DFT results

Compound; Space group; Theory; Mean Bader charge (Zr) [e]; Mean Bader charge (Pd) [e]; Mean Bader charge (Bi) [e]
tetragonal ZrPd9Bi2; No. 123; DFT-r2SCAN; 1.83; -0.34; 0.61